Simulation summary

At the r2SCAN level, Te on O's site in monoclinic HfO2 (P21/c) (on the O site with 4 Hf neighbours at a mean 2.20 Å, net spin 1 μB at charge +5 and 0 μB at charge +4, in a metastable form at charge +5) (remark: it has rearranged away from the named sites; one charge is never the lowest (negative U); an unsure charge correction; such values missed their lab check) shows an E(q = +5, R<sub>eq</sub> of q = +4) − E(q = +5, R<sub>eq</sub> of q = +5) of 0.77 eV, a S (q = +5, from the q = +4 geometry) of 26, a ħΩ (charge +5, +5/+4 configuration coordinate) of 22 meV, an E(q = +4, R<sub>eq</sub> of q = +5) − E(q = +4, R<sub>eq</sub> of q = +4) of 0.98 eV, a S (q = +4, from the q = +5 geometry) of 33 and a ħΩ (charge +4, +5/+4 configuration coordinate) of 23 meV.
According to DD-r2SCAN, silver at an interstitial site (Ag<sub>i</sub>) in 4H-carborundum (P6<sub>3</sub>mc, No. 186) (net spin 1 μB at charge 0 and 0 μB at charge -1, in a metastable form at charge -1) (remark: one charge is never the lowest (negative U); such values missed their lab check) has an E(q = 0, R<sub>eq</sub> of q = -1) − E(q = 0, R<sub>eq</sub> of q = 0) of 0.51 eV, a S (q = 0, from the q = -1 geometry) of 11, a ħΩ (charge 0, 0/-1 configuration coordinate) of 39 meV, an E(q = -1, R<sub>eq</sub> of q = 0) − E(q = -1, R<sub>eq</sub> of q = -1) of 0.47 eV, a S (q = -1, from the q = 0 geometry) of 10 and a ħΩ (charge -1, 0/-1 configuration coordinate) of 41 meV.
At the r2SCAN level, a substitutional manganese atom (Mn<sub>Si</sub>) in elemental silicon (net spin 2 μB at charge +1 and 3 μB at charge 0) (remark: may be a broken-symmetry spin state; such values missed their lab check) shows an E(q = +1, R<sub>eq</sub> of q = 0) − E(q = +1, R<sub>eq</sub> of q = +1) of 0.08 eV, a S (q = +1, from the q = 0 geometry) of 4.2, a ħΩ (charge +1, +1/0 configuration coordinate) of 19 meV, an E(q = 0, R<sub>eq</sub> of q = +1) − E(q = 0, R<sub>eq</sub> of q = 0) of 0.05 eV, a S (q = 0, from the q = +1 geometry) of 2.7 and a ħΩ (charge 0, +1/0 configuration coordinate) of 17 meV.
According to HISS, substitutional germanium on the silicon site (Ge<sub>Si</sub>) in beta-trisilicon tetranitride (net spin 1 μB at charge -1 and 0 μB at charge -2) (remark: one charge is never the lowest (negative U); it has rearranged away from the named sites; such values missed their lab check) has an E(q = -1, R<sub>eq</sub> of q = -2) − E(q = -1, R<sub>eq</sub> of q = -1) of 1.90 eV and an E(q = -2, R<sub>eq</sub> of q = -1) − E(q = -2, R<sub>eq</sub> of q = -2) of 2.89 eV.
According to r2SCAN, gold at an interstitial site (Au<sub>i</sub>) in α-quartz silicon dioxide (net spin 1 μB at charge 0 and 0 μB at charge -1, in a metastable form at charge 0) (remark: one charge is never the lowest (negative U); such values missed their lab check) has an E(q = 0, R<sub>eq</sub> of q = -1) − E(q = 0, R<sub>eq</sub> of q = 0) of 0.85 eV, a S (q = 0, from the q = -1 geometry) of 24, a ħΩ (charge 0, 0/-1 configuration coordinate) of 25 meV, an E(q = -1, R<sub>eq</sub> of q = 0) − E(q = -1, R<sub>eq</sub> of q = -1) of 0.97 eV, a S (q = -1, from the q = 0 geometry) of 27 and a ħΩ (charge -1, 0/-1 configuration coordinate) of 26 meV.
At the HSE06 level, a gallium interstitial (Ga<sub>i</sub>) in indium gallium zinc oxide (P2/m, No. 10) (with its cations ordered, net spin 1 μB at charge +2 and 0 μB at charge +1, in a metastable form at charge +1) (remark: one charge is never the lowest (negative U); the same atoms are lower as another defect; from an extrapolated curve; such values missed their lab check) shows an E(q = +1, R<sub>eq</sub> of q = +2) − E(q = +1, R<sub>eq</sub> of q = +1) of 0.61 eV and a S (q = +1, from the q = +2 geometry) of 13.